First-principles data

Ra3Ac2O6 in #164 was studied in r2SCAN, where its net spin moment equals 0.00 Bohr magnetons per atom. Within r2SCAN, La3VAs5 in #193 is found to have a volume per atom of 23.2 Å^3/atom. RbMgAlF6 in #99 was studied in HSE06, where its calculated E_gap equals 8.06 eV. Na5Au12 in #119 was studied in r2SCAN, where its elastic shear modulus equals 31 GPa and its tensile modulus equals 83 GPa.